Simulation summary

According to MACE-MPA-0 (machine-learned potential), ZrTi2N3 (C2/m) has a ΘD (elastic) of 688.0 K.
At the PET-OMAD-S (machine-learned potential) level, neutral Ca_{Al} in Ca2PtAl3 (R-3m, #166) (supercell size: 24 atoms, reference: pure elements) shows a defect formation enthalpy ΔHf of 1.71 eV.
According to r²SCAN, a (001)-oriented Ag4TeO5 surface (I4/m, #87) (7.8 Å slab) has a γ_surf of 0.71 J/m².
At the HISS level, Sc2Mn3Zn4 (Fmmm, #69) shows a near-Fermi-level density of states (DOS, window half-width ≈ 0.4 eV) of 0.369 states/eV per atom.
At the r²SCAN level, As_{Sb} in Ba6PtSb2 (P31m, #157) (1 in every 6 substituted) shows a ΔE_sub of 0.04 eV.
At the HSE level, a (001)-oriented RbNaMgO2 surface (C2/c, #15) (4.6 Å slab) shows a γ_surf of 0.65 J/m².
At the HSE03 level, neutral V_{Ti} in TiIr2In (P4/mmm, #123) (32 atoms/cell) shows a near-Fermi-level density of states (DOS, window half-width ≈ 0.4 eV) of 0.296 states/eV per atom.
According to MS-PBEl, Sc8BiSbSe6 (Cmmm, #65) has a calculated band-gap energy of 0.00 eV.
At the r²SCAN level, Ga14Se7Bi2Te12 (P1, #1) (middle pair) shows a lattice parameter along the a axis of 10.24 Å, a lattice parameter b of 10.90 Å, a c of 11.15 Å and a shortest Bi···Bi pair distance d_min of 4.127 Å.
According to HSE, a (010)-oriented Sr2FeTaO6 surface (P21/c, #14) (11.2 Å slab) (remark: not the ground state) has a γ_surf of 1.21 J/m².
At the HSE level, Pb_{Tl} in thallium(I) phosphate (P63, #173) (Pb doping level: 16.7%) shows a calculated largest eigenvalue gap in the neighborhood of the Fermi level of 3.158 eV and a calculated energy of the lowest unoccupied state relative to the highest occupied state of 0.000 eV.
According to r²SCAN, neutral V_{Ni} in Ti3Ni2Si3 (Cmcm, #63) (48 atoms/cell) has a maximum change in position of a host atom of 0.226 Å.
According to HSE, neutral V_{Al} in Sc3AgAl3Ge2 (P31m, #157) (supercell size: 27 atoms, reference: pure elements) (remark: doubtful: it includes the strain energy of another functional's geometry) has a defect formation enthalpy ΔHf of 0.80 eV.
At the HSE12s level, Ni3Al8 (C2/m, #12) shows a near-Fermi-level density of states (DOS, window half-width ≈ 0.4 eV) of 0.390 states/eV per atom.
At the GGA-PBEsol level, Sn_{As} (next to 4 Ga) in ordered In0.375Ga0.625As (Fmm2, #42) (1 in every 16 substituted) shows a ΔE_sub of 1.25 eV.
According to SG4, neutral V_{B} in Ru2NiB2 (P4/mbm, #127) (supercell size: 40 atoms, reference: pure elements) (remark: doubtful: it includes the strain energy of another functional's geometry) has a defect formation enthalpy ΔHf of 1.00 eV.